Relaxed structures from a DFT study of an In vacancy near the interface of Al2O3 on In-terminated InP(001)

They can include metastable forms and reference structures, such as a clean host or a free molecule. Learned potentials proposed many of the starting structures, and made any amorphous part.

A periodic cell (Al58H2In55O98P48, charge -2, net moment 1 μB), relaxed in HSE06:
261
Lattice="11.8136 0 0 0 11.8136 0 0.3338 0.4991 31.6408" pbc="T T T"
In 6.42 5.723 0.029
In 0.502 0.134 0.096
O 7.865 10.819 0.106
In 8.973 3.078 0.172
In 11.47 6.336 0.187
In 2.742 3.332 0.265
In 6.07 0.033 0.446
In 8.912 9.233 0.934
In 2.928 9.105 0.999
P 4.508 4.758 1.583
P 7.408 1.781 1.714
P 10.28 4.667 1.71
P 1.528 1.721 1.837
P 7.304 7.489 1.788
P 1.347 7.434 1.853
P 10.628 10.784 1.881
P 4.54 10.647 2.052
In 8.956 0.317 3.243
In 11.808 3.208 3.219
In 5.887 3.272 3.181
In 3.044 6.089 3.25
In 8.834 6.101 3.289
In 2.964 0.342 3.417
In 5.963 9 3.399
In 0.034 9.123 3.351
P 1.528 4.636 4.704
P 10.345 7.596 4.738
P 7.488 10.58 4.706
P 4.526 1.786 4.771
P 10.351 1.791 4.771
P 7.367 4.649 4.758
P 4.404 7.598 4.801
P 1.535 10.575 4.813
In 5.989 0.229 6.227
In 11.829 0.268 6.24
In 11.869 6.136 6.206
In 8.909 9.101 6.247
In 2.986 3.204 6.262
In 8.858 3.21 6.275
In 5.922 6.129 6.267
In 2.989 9.119 6.313
P 1.512 1.715 7.705
P 7.4 1.727 7.732
P 4.458 4.665 7.729
P 10.375 4.687 7.695
P 1.493 7.618 7.714
P 7.409 7.633 7.701
P 4.474 10.615 7.716
P 10.366 10.588 7.713
In 8.899 0.279 9.214
In 11.846 3.193 9.19
In 2.982 6.142 9.2
In 8.889 6.148 9.196
In 5.897 9.094 9.199
In 11.851 9.119 9.208
In 3.05 0.336 9.266
In 5.848 3.128 9.279
P 7.435 4.649 10.637
P 7.497 10.479 10.608
P 1.531 10.579 10.644
P 10.391 1.724 10.68
P 1.51 4.669 10.655
P 4.461 7.596 10.671
P 10.382 7.615 10.664
P 4.622 1.553 10.795
In 3.063 3.121 12.016
In 5.987 6.128 12.138
In 11.87 0.218 12.155
In 8.85 3.148 12.194
In 11.868 6.134 12.165
In 3.033 9.14 12.17
In 8.912 9.06 12.196
P 4.672 10.696 13.237
P 7.321 1.577 13.388
P 1.541 1.756 13.574
P 4.488 4.617 13.559
P 10.398 4.633 13.619
P 1.525 7.636 13.62
P 10.349 10.567 13.641
P 7.468 7.574 13.674
In 3.154 11.975 14.771
In 6.029 3.082 14.942
In 5.895 9.242 14.867
In 8.833 0.372 14.983
In 3.029 6.099 15.009
In 11.856 3.163 15.126
In 11.79 9.045 15.109
In 8.953 6.052 15.159
P 1.463 10.755 16.326
P 4.643 1.468 16.403
P 4.614 7.59 16.402
P 7.271 10.751 16.433
P 10.397 1.636 16.613
P 7.41 4.549 16.601
P 1.58 4.674 16.555
P 10.491 7.451 16.718
In 2.956 9.095 17.413
In 8.783 9.101 17.49
In 3.049 2.902 17.609
In 6.312 6.416 17.914
In 0.32 0.44 18.108
In 8.826 2.971 18.107
In 6.039 0.348 18.369
In 0.47 6.138 18.383
O 1.494 7.918 18.362
O 7.296 8.071 18.586
O 1.504 2.017 18.766
O 7.748 1.395 19.127
O 4.401 3.287 19.152
H 9.572 3.991 19.291
O 2.683 10.104 19.299
O 8.618 10.189 19.344
O 3.345 5.958 19.676
Al 1.314 8.97 19.736
O 4.333 0.644 19.753
O 5.616 10.19 19.823
O 0.659 4.586 19.885
O 6.036 5.802 19.943
Al 7.122 9.26 19.89
Al 4.567 4.794 19.982
O 11.432 9.336 20.017
O 11.501 11.778 20.041
Al 1.099 2.912 20.211
Al 10.085 10.623 20.294
Al 3.978 10.807 20.3
O 11.7 6.939 20.637
Al 4.354 2.204 20.717
Al 7.934 1.404 20.927
O 11.4 2.447 21.016
O 6.224 2.165 21.121
Al 3.047 6.778 21.139
O 2.245 8.305 21.105
O 2.561 2.913 21.221
O 9.503 0.433 21.315
Al 0.402 5.481 21.369
O 7.138 8.2 21.372
Al 6.164 6.688 21.505
Al 10.95 8.326 21.501
O 4.721 3.997 21.579
O 9.55 9.533 21.605
Al 11.356 0.753 21.731
O 8.506 3.04 21.692
O 3.153 10.638 21.981
Al 10.232 3.231 22.125
Al 6.664 3.657 22.108
O 2.066 5.623 22.13
O 4.506 6.886 22.133
O 7.283 11.956 22.137
O 4.246 1.166 22.337
O 10.884 4.87 22.386
O 1.202 0.885 22.54
O 6.886 5.424 22.538
Al 3.031 4.054 22.574
O 9.83 7.376 22.64
Al 2.134 9.244 22.617
Al 8.438 8.553 22.664
O 0.317 9.034 22.692
Al 5.925 1.069 22.787
Al 8.93 11.506 22.984
Al 2.825 12.131 22.976
O 10.825 11.454 23.181
O 10.929 2.329 23.48
O 6.469 2.665 23.561
Al 10.208 5.998 23.633
O 1.578 3.702 23.765
O 2.857 8.089 23.782
O 8.505 9.971 23.843
Al 0.967 2.025 23.937
O 4.104 4.736 23.864
Al 3.783 6.548 23.949
O 7.565 7.698 24.023
Al 11.74 10.214 23.969
O 8.793 1.087 24.156
Al 7.193 6.003 24.23
O 1.751 10.312 24.237
O 8.887 5.188 24.45
O 2.747 1.208 24.535
O 6.108 0.428 24.578
O 11.667 6.337 24.601
Al 7.29 1.724 24.775
Al 1.14 5.083 24.857
O 5.26 6.831 24.867
Al 10.235 1.651 25.109
Al 2.36 8.952 25.241
Al 8.136 8.957 25.277
O 12.019 1.418 25.413
Al 4.982 4.577 25.388
O 6.728 4.766 25.413
O 2.569 5.936 25.382
O 10.961 9.567 25.411
O 6.319 9.572 25.59
O 9.405 7.595 25.762
Al 8.455 4.133 25.909
Al 11.319 7.757 25.869
O 10.153 3.326 26.005
Al 5.369 8.163 26.047
Al 3.648 1.403 26.051
O 4.555 2.981 26.129
Al 6.045 11.254 26.055
O 7.777 2.493 26.223
O 1.204 8.306 26.377
O 3.689 8.745 26.361
O 9.691 0.475 26.506
O 0.995 4.282 26.45
O 4.538 11.834 26.74
O 8.554 9.732 26.882
Al 10.235 10.524 26.878
Al 0.716 0.979 26.996
O 4.457 5.335 27.017
Al 2.574 5.091 27.136
O 11.056 6.543 27.211
Al 9.292 6.654 27.242
O 12.03 11.18 27.247
O 2.356 1.441 27.303
Al 11.378 3.596 27.252
O 6.517 7.465 27.254
O 8.597 5.064 27.445
O 6.901 12.091 27.415
Al 8.385 1.304 27.594
Al 2.562 8.089 27.745
Al 4.767 3.653 27.888
O 11.51 1.999 28.05
O 1.891 6.429 28.109
Al 7.628 8.878 28.242
Al 5.512 6.336 28.273
O 3.03 3.798 28.36
O 10.785 9.438 28.419
O 4.116 7.554 28.547
Al 5.357 12.183 28.535
O 4.848 2.086 28.626
O 6.113 4.638 28.645
Al 12.054 6.142 28.571
O 6.063 9.689 28.634
O 8.498 2.698 28.742
O 8.809 7.491 28.659
O 11.653 4.436 28.827
Al 0.381 10.377 28.778
Al 3.03 1.931 28.936
Al 7.838 4.273 28.919
O 1.972 9.534 28.852
O 9.186 12.163 29.059
O 3.662 11.95 29.328
Al 10.652 1.23 29.43
Al 5.145 8.559 29.571
Al 9.978 8.422 29.674
O 8.454 9.569 29.734
O 11.446 7.119 29.823
O 6.073 7.091 29.947
O 11.773 11.714 29.913
Al 3.001 10.511 29.966
Al 8.014 11.226 29.991
O 6.418 12.047 30.028
O 1.704 2.147 30.137
Al 0.551 3.498 30.188
O 8.082 4.838 30.631
O 10.877 2.506 30.725
O 4.143 9.378 30.712
H 4.229 3.049 30.858
O 1.268 4.736 31.208
O 10.341 8.47 31.423
O 2.102 10.849 31.427

A periodic cell (Al58H2In55O98P48, charge -3), relaxed in HSE06:
261
Lattice="11.8136 0 0 0 11.8136 0 0.3338 0.4991 31.6408" pbc="T T T"
In 6.422 5.723 0.035
In 0.498 0.123 0.112
O 7.874 10.814 0.108
In 8.976 3.08 0.182
In 11.467 6.346 0.195
In 2.746 3.333 0.274
In 6.08 0.03 0.454
In 2.934 9.105 1.006
In 8.918 9.23 0.952
P 4.515 4.754 1.584
P 7.415 1.777 1.718
P 10.288 4.665 1.711
P 1.532 1.716 1.838
P 7.311 7.482 1.794
P 1.355 7.431 1.852
P 10.635 10.777 1.893
P 4.548 10.643 2.054
In 11.814 3.201 3.231
In 5.894 3.268 3.193
In 8.961 0.31 3.262
In 3.052 6.086 3.261
In 8.84 6.09 3.303
In 2.97 0.338 3.427
In 5.973 8.998 3.414
In 0.049 9.117 3.368
P 1.538 4.627 4.706
P 10.358 7.584 4.736
P 7.496 10.574 4.717
P 4.533 1.78 4.774
P 10.361 1.783 4.778
P 7.377 4.635 4.767
P 4.417 7.591 4.805
P 1.554 10.566 4.82
In 0.066 6.126 6.218
In 5.992 0.228 6.254
In 11.838 0.253 6.256
In 2.996 3.197 6.275
In 8.857 3.183 6.3
In 5.937 6.124 6.285
In 3.019 9.12 6.337
In 8.924 9.085 6.262
P 1.526 1.702 7.71
P 4.472 4.652 7.736
P 10.386 4.67 7.693
P 1.514 7.607 7.711
P 7.418 7.628 7.703
P 4.513 10.593 7.742
P 10.376 10.579 7.71
P 7.425 1.69 7.759
In 11.844 3.169 9.199
In 3.008 6.145 9.211
In 8.902 6.144 9.19
In 11.856 9.104 9.2
In 3.075 0.321 9.275
In 5.862 3.101 9.289
In 6.045 9.166 9.282
In 8.832 11.945 9.293
P 7.436 4.65 10.633
P 1.502 4.676 10.645
P 4.493 7.618 10.648
P 1.529 10.577 10.639
P 10.371 1.69 10.654
P 10.387 7.611 10.656
P 4.607 1.565 10.823
P 7.286 10.696 10.829
In 3.044 3.135 12.005
In 8.838 9.135 12.037
In 11.855 0.218 12.149
In 5.986 6.143 12.133
In 3.047 9.139 12.149
In 8.85 3.129 12.171
In 11.858 6.141 12.151
P 4.644 10.718 13.252
P 7.303 1.592 13.393
P 1.527 1.761 13.571
P 4.481 4.627 13.553
P 10.386 4.634 13.604
P 1.524 7.642 13.607
P 7.488 7.605 13.631
P 10.321 10.545 13.599
In 5.9 9.244 14.833
In 3.118 11.969 14.777
In 8.832 0.36 14.948
In 6.026 3.102 14.935
In 3.026 6.11 14.994
In 11.841 3.167 15.107
In 8.935 6.07 15.121
In 11.768 9.052 15.07
P 1.43 10.75 16.332
P 4.629 1.48 16.391
P 4.61 7.603 16.393
P 7.267 10.753 16.424
P 1.573 4.677 16.541
P 10.383 1.638 16.599
P 7.407 4.566 16.596
P 10.481 7.453 16.7
In 2.942 9.099 17.399
In 8.776 9.103 17.48
In 3.04 2.91 17.599
In 6.303 6.425 17.903
In 0.303 0.451 18.095
In 8.821 2.981 18.087
In 6.033 0.372 18.334
In 0.451 6.139 18.349
O 1.496 7.909 18.368
O 7.298 8.068 18.59
O 1.5 2.018 18.765
O 7.743 1.403 19.121
O 4.395 3.285 19.152
H 9.569 3.98 19.291
O 2.678 10.102 19.298
O 8.616 10.186 19.348
O 3.351 5.957 19.677
Al 1.313 8.967 19.733
O 4.341 0.637 19.754
O 5.605 10.165 19.841
O 0.655 4.593 19.877
O 6.04 5.8 19.943
Al 7.118 9.258 19.888
Al 4.571 4.793 19.977
O 11.433 9.338 20.023
O 11.496 11.78 20.039
Al 1.096 2.919 20.203
Al 10.084 10.621 20.289
Al 3.98 10.799 20.294
O 11.693 6.945 20.648
Al 4.351 2.201 20.708
Al 7.932 1.407 20.917
O 11.402 2.449 21.018
O 6.222 2.166 21.121
Al 3.048 6.779 21.134
O 2.243 8.305 21.108
O 2.557 2.915 21.219
O 9.502 0.439 21.314
Al 0.4 5.485 21.36
O 7.142 8.197 21.375
Al 6.164 6.688 21.501
Al 10.95 8.33 21.505
O 4.721 3.999 21.578
O 9.551 9.54 21.612
Al 11.357 0.751 21.72
O 8.504 3.042 21.693
O 3.15 10.64 21.984
Al 10.231 3.232 22.123
Al 6.662 3.659 22.104
O 2.065 5.624 22.128
O 4.505 6.888 22.134
O 7.284 11.959 22.134
O 4.244 1.172 22.336
O 10.884 4.872 22.384
O 1.199 0.886 22.539
O 6.885 5.425 22.539
Al 3.031 4.056 22.568
O 9.829 7.381 22.647
Al 2.133 9.246 22.617
Al 8.436 8.555 22.665
O 0.317 9.037 22.698
Al 5.925 1.073 22.779
Al 8.93 11.506 22.978
Al 2.825 12.136 22.971
O 10.826 11.459 23.181
O 10.928 2.339 23.486
O 6.468 2.668 23.559
Al 10.21 5.998 23.63
O 1.579 3.702 23.764
O 2.857 8.091 23.783
O 8.502 9.973 23.845
Al 0.963 2.027 23.933
O 4.103 4.738 23.862
Al 3.784 6.55 23.943
O 7.565 7.699 24.027
Al 11.74 10.218 23.97
O 8.794 1.086 24.154
Al 7.196 6.002 24.228
O 1.749 10.313 24.244
O 2.747 1.207 24.534
O 8.889 5.189 24.451
O 6.108 0.428 24.573
O 11.667 6.336 24.603
Al 7.291 1.723 24.769
Al 1.14 5.081 24.855
O 5.257 6.831 24.868
Al 10.234 1.651 25.108
Al 2.358 8.952 25.242
Al 8.135 8.958 25.277
O 12.019 1.415 25.411
Al 4.981 4.581 25.385
O 6.728 4.768 25.413
O 2.568 5.936 25.382
O 10.96 9.568 25.411
O 6.317 9.571 25.589
O 9.407 7.595 25.765
Al 8.455 4.133 25.909
Al 11.318 7.755 25.87
Al 3.649 1.403 26.048
O 10.153 3.326 26.008
Al 5.367 8.163 26.048
O 4.554 2.983 26.125
Al 6.044 11.255 26.05
O 7.778 2.491 26.216
O 0.995 4.279 26.448
O 1.203 8.304 26.378
O 3.687 8.744 26.363
O 9.691 0.473 26.504
O 4.538 11.833 26.735
O 8.553 9.733 26.88
Al 10.235 10.524 26.878
Al 0.718 0.977 26.994
O 4.457 5.335 27.016
Al 2.574 5.089 27.135
O 11.057 6.541 27.213
Al 9.293 6.653 27.244
O 12.032 11.179 27.247
O 2.357 1.439 27.301
Al 11.38 3.593 27.253
O 6.516 7.464 27.253
O 8.595 5.065 27.446
O 6.902 12.089 27.411
Al 8.385 1.303 27.592
Al 2.561 8.086 27.747
Al 4.768 3.651 27.885
O 11.51 1.994 28.047
O 1.889 6.427 28.109
Al 7.625 8.879 28.24
Al 5.513 6.335 28.275
O 3.032 3.796 28.356
O 10.785 9.438 28.417
O 4.115 7.55 28.547
Al 5.361 12.177 28.537
O 4.85 2.081 28.618
O 6.111 4.636 28.644
Al 12.053 6.139 28.576
O 6.056 9.687 28.626
O 8.489 2.697 28.735
O 8.808 7.492 28.658
O 11.656 4.432 28.827
Al 0.382 10.375 28.779
Al 3.031 1.928 28.937
Al 7.837 4.272 28.922
O 1.972 9.531 28.852
O 9.191 12.165 29.059
O 3.666 11.946 29.325
Al 10.66 1.227 29.433
Al 5.144 8.557 29.571
Al 9.976 8.425 29.674
O 8.451 9.572 29.725
O 11.443 7.118 29.825
O 6.076 7.09 29.945
O 11.776 11.709 29.915
Al 3.003 10.509 29.969
Al 8.023 11.229 29.996
O 6.424 12.044 30.028
O 1.701 2.14 30.128
Al 0.555 3.494 30.192
O 8.084 4.837 30.629
O 10.878 2.506 30.722
O 4.144 9.376 30.711
H 4.218 3.046 30.851
O 1.276 4.734 31.202
O 10.342 8.481 31.419
O 2.104 10.846 31.428

A periodic cell (Al58H2In55O98P48, charge -1, net moment 2 μB), relaxed in HSE06:
261
Lattice="11.8136 0 0 0 11.8136 0 0.3338 0.4991 31.6408" pbc="T T T"
In 6.421 5.714 0.02
In 0.51 0.133 0.081
O 7.863 10.815 0.106
In 8.974 3.066 0.159
In 11.477 6.318 0.179
In 2.739 3.324 0.251
In 6.066 0.025 0.441
In 8.911 9.223 0.917
In 2.928 9.092 0.99
P 4.511 4.745 1.58
P 7.412 1.769 1.712
P 10.283 4.652 1.709
P 1.534 1.711 1.834
P 7.308 7.479 1.786
P 1.35 7.42 1.854
P 10.63 10.771 1.873
P 4.542 10.632 2.052
In 8.96 0.302 3.228
In 11.814 3.196 3.208
In 5.894 3.262 3.167
In 3.05 6.074 3.239
In 8.839 6.091 3.278
In 0.034 9.111 3.338
In 2.966 0.327 3.405
In 5.969 8.986 3.389
P 1.536 4.621 4.707
P 10.349 7.585 4.737
P 7.489 10.571 4.705
P 4.529 1.775 4.763
P 10.36 1.775 4.766
P 7.373 4.637 4.758
P 4.413 7.578 4.8
P 1.538 10.561 4.811
In 5.987 0.224 6.207
In 11.829 0.251 6.228
In 2.998 3.186 6.25
In 11.875 6.124 6.194
In 8.912 9.091 6.235
In 8.877 3.204 6.256
In 5.932 6.118 6.26
In 2.989 9.093 6.293
P 1.516 1.706 7.707
P 7.43 1.7 7.72
P 4.464 4.647 7.738
P 10.387 4.676 7.694
P 1.501 7.599 7.713
P 7.416 7.624 7.7
P 4.494 10.581 7.703
P 10.369 10.575 7.712
In 2.975 0.196 9.197
In 8.916 0.26 9.224
In 5.986 3.189 9.221
In 11.845 3.182 9.192
In 2.991 6.138 9.203
In 8.909 6.151 9.182
In 5.913 9.073 9.205
In 11.844 9.094 9.193
P 4.389 1.773 10.612
P 7.487 10.484 10.62
P 10.388 1.727 10.685
P 1.495 4.681 10.654
P 7.464 4.676 10.663
P 4.457 7.596 10.675
P 10.382 7.613 10.665
P 1.499 10.549 10.665
In 5.981 6.145 12.146
In 11.853 0.226 12.164
In 2.963 3.222 12.159
In 8.871 3.16 12.213
In 11.857 6.15 12.18
In 3.026 9.127 12.179
In 8.914 9.062 12.19
P 4.647 10.733 13.197
P 7.302 1.606 13.367
P 1.504 1.752 13.616
P 4.496 4.651 13.599
P 10.396 4.653 13.637
P 1.517 7.645 13.633
P 10.34 10.572 13.639
P 7.465 7.588 13.669
In 5.91 9.288 14.838
In 3.153 11.99 14.789
In 8.813 0.375 14.969
In 6.026 3.088 14.969
In 3.018 6.128 15.047
In 11.779 9.059 15.123
In 11.835 3.189 15.169
In 8.945 6.074 15.177
P 1.456 10.77 16.324
P 4.64 1.473 16.414
P 4.621 7.638 16.381
P 7.263 10.772 16.428
P 10.369 1.642 16.609
P 7.403 4.566 16.608
P 1.573 4.694 16.578
P 10.486 7.468 16.725
In 2.956 9.117 17.418
In 8.777 9.119 17.489
In 3.044 2.912 17.622
In 6.297 6.44 17.916
In 0.306 0.452 18.111
In 8.813 2.979 18.123
In 6.033 0.348 18.397
In 0.469 6.16 18.423
O 1.49 7.942 18.354
O 7.285 8.093 18.579
O 1.49 2.028 18.759
O 7.744 1.4 19.131
O 4.402 3.299 19.148
H 9.573 4.011 19.284
O 2.684 10.121 19.296
O 8.615 10.207 19.334
O 4.32 0.66 19.75
O 3.335 5.967 19.67
Al 1.314 8.989 19.736
O 5.622 10.224 19.81
O 0.655 4.588 19.891
O 6.026 5.819 19.935
Al 7.123 9.275 19.893
Al 4.559 4.805 19.983
O 11.43 9.343 20.011
O 11.494 11.788 20.038
Al 1.093 2.913 20.216
Al 10.081 10.632 20.295
Al 3.974 10.824 20.305
O 11.695 6.936 20.62
Al 4.351 2.216 20.724
Al 7.93 1.409 20.934
O 11.391 2.451 21.012
O 6.22 2.172 21.121
Al 3.042 6.784 21.139
O 2.241 8.312 21.098
O 2.559 2.917 21.218
O 9.497 0.435 21.315
Al 0.396 5.483 21.375
O 7.129 8.211 21.367
Al 6.159 6.696 21.506
Al 10.946 8.328 21.493
O 4.715 4.004 21.576
O 9.541 9.528 21.59
Al 11.349 0.763 21.741
O 8.502 3.045 21.691
O 3.152 10.64 21.978
Al 10.227 3.236 22.128
Al 6.662 3.662 22.111
O 2.061 5.628 22.128
O 4.501 6.888 22.128
O 7.277 11.96 22.137
O 4.243 1.166 22.336
O 10.879 4.875 22.389
O 1.2 0.889 22.537
O 6.881 5.429 22.534
Al 3.025 4.059 22.575
O 9.83 7.377 22.631
Al 2.131 9.245 22.616
Al 8.436 8.555 22.661
O 0.313 9.035 22.683
Al 5.92 1.071 22.794
Al 8.924 11.512 22.989
Al 2.821 12.13 22.978
O 10.821 11.453 23.178
O 10.928 2.32 23.472
O 6.464 2.668 23.563
Al 10.201 6.006 23.637
O 1.574 3.705 23.761
O 2.855 8.089 23.777
O 8.507 9.973 23.839
Al 0.968 2.026 23.938
O 4.103 4.736 23.863
Al 3.783 6.549 23.953
O 7.568 7.701 24.018
Al 11.737 10.212 23.964
O 8.788 1.093 24.157
Al 7.18 6.01 24.231
O 1.75 10.313 24.23
O 8.88 5.192 24.447
O 2.744 1.207 24.536
O 6.104 0.431 24.58
O 11.666 6.341 24.598
Al 7.285 1.728 24.78
Al 1.137 5.087 24.856
O 5.268 6.837 24.858
Al 10.233 1.651 25.109
Al 2.361 8.953 25.237
Al 8.139 8.959 25.275
O 12.017 1.422 25.412
Al 4.982 4.56 25.383
O 6.724 4.763 25.41
O 2.569 5.939 25.379
O 10.961 9.568 25.408
O 6.324 9.573 25.588
O 9.407 7.594 25.757
Al 8.453 4.136 25.904
Al 11.321 7.759 25.867
O 10.153 3.328 25.998
Al 5.373 8.165 26.043
Al 3.647 1.396 26.051
O 4.556 2.971 26.129
Al 6.045 11.254 26.056
O 7.775 2.495 26.227
O 0.996 4.283 26.448
O 1.206 8.308 26.374
O 3.692 8.744 26.355
O 9.691 0.476 26.505
O 4.538 11.829 26.744
O 8.557 9.731 26.882
Al 10.236 10.524 26.876
Al 0.715 0.979 26.994
O 4.459 5.328 27.01
Al 2.577 5.089 27.133
Al 11.377 3.596 27.247
O 11.057 6.543 27.206
Al 9.293 6.652 27.237
O 12.028 11.18 27.244
O 2.355 1.437 27.304
O 6.52 7.463 27.251
O 8.598 5.063 27.442
O 6.901 12.092 27.416
Al 8.386 1.303 27.594
Al 2.565 8.087 27.739
Al 4.769 3.65 27.887
O 11.513 2 28.05
O 1.895 6.428 28.105
Al 7.635 8.874 28.242
Al 5.515 6.332 28.264
O 3.03 3.796 28.361
O 10.789 9.434 28.419
O 4.121 7.552 28.539
Al 5.357 12.182 28.534
O 4.849 2.085 28.63
O 6.115 4.635 28.642
Al 12.057 6.141 28.562
O 6.073 9.687 28.64
O 8.509 2.696 28.747
O 8.814 7.486 28.657
O 11.654 4.436 28.824
O 1.975 9.532 28.848
Al 0.384 10.374 28.772
Al 3.032 1.928 28.934
Al 7.841 4.269 28.913
O 9.185 12.156 29.058
O 3.663 11.95 29.332
Al 10.649 1.228 29.424
Al 5.148 8.555 29.567
Al 9.986 8.414 29.671
O 8.462 9.562 29.741
O 11.454 7.114 29.82
O 6.073 7.084 29.945
O 11.776 11.714 29.908
Al 3.004 10.507 29.963
Al 8.014 11.219 29.988
O 6.418 12.044 30.029
O 1.712 2.149 30.144
Al 0.551 3.496 30.181
O 8.083 4.832 30.63
O 10.881 2.501 30.724
O 4.145 9.373 30.71
H 4.245 3.05 30.862
O 1.264 4.731 31.212
O 10.343 8.451 31.425
O 2.104 10.841 31.427
